Simulation summary

- ScPb2SbO6 (space group Imm2), -1.6% biaxial strain in the (100) plane: DFT-PBE electron effective mass 0.35 electron masses
- tetragonal Pb3ZrSn2O9 (space group P4mm, no. 99), using the Pb3ZrTi2O9 cell parameters: optB88-vdW electron effective mass 0.41 electron masses
- tetragonal ordered Hf0.25Ti0.25Zr0.5O2 (space group P-42m, no. 111), uniaxially strained by +3% along [001], zero transverse strain: DFT-PBE (remark: doubtful) electron effective mass 2.46 electron masses
- monoclinic YScAlN3 (space group C2/c, no. 15): DFT-PBEsol (remark: doubtful) electron effective mass 0.28 electron masses
- rhombohedral ordered LiTa0.5Nb0.5O3 (space group R-3, no. 148): DFT-PBEsol electron effective mass 0.60 electron masses
- rhombohedral ordered Sn0.125Si0.875C (space group R3m, no. 160), +1% (0001) biaxial strain, out-of-plane dimension fixed: DFT-PBE electron effective mass 0.43 electron masses
- trigonal ScGe2SbS5 (space group P3m1, no. 156): rev-vdW-DF2 (remark: doubtful) electron effective mass 0.77 electron masses
- rhombohedral LuAl3O6 (space group R3, no. 146), -1.6% axial strain in the [1-100] direction: DFT-r2SCAN electron effective mass 0.40 electron masses